| Compound | Space group | System | Functional | Result |
|---|---|---|---|---|
| (110)-oriented tetragonal Zr3Pd2In surface | P4/mmm, no. 123 | 8.9 Å thick film | PBEsol | surface energy 1.55 J/m2 |
| KAgF4 | I4/mcm | neutral Ag vacancy, 24-atom cell | r2SCAN | total spin magnetic moment of the cell 3 μB; highest spin moment of any atom 0.593 μB |